Simulation summary

Task: estimate the rev-vdW-DF2//r2SCAN+rVV10 result for O2 adsorbed on the clean α-Al2O3(0001) surface (not dissociated, surface concentration 0.73E14 cm-2) (remark: not checked against measurements).
Answer: adsorption energy (negative if bound) -0.27 eV